wurtzite AlN in P63mc, Li on Al's site next to S on N's site, charge +2, spin 3/2, about C3v symmetry, nucleus: Al with 3 N at 1.85 to 1.86 Å and 1 S at 2.27 Å, 3.21 Å from the atom with the most spin, mean of 3 alike | DD-PBE0 on HSE06 geometries (remark: the ground state is unsure; the isotropic part lacks core polarization) | isotropic ²⁷Al hyperfine coupling a 0.72 MHz | axial ²⁷Al hyperfine coupling b (A∥ = a + 2b) 0.57 MHz